Computed values

[MACE-MPA-0+D3(BJ) (machine-learned potential)] Al2TaNbO8 (#71) (remark: doubtful: the cell and its end members may not have kept one structure): excess enthalpy over a mechanical mixture of Cmmm AlNbO4 and Cmmm AlTaO4 = -0.625 meV atom⁻¹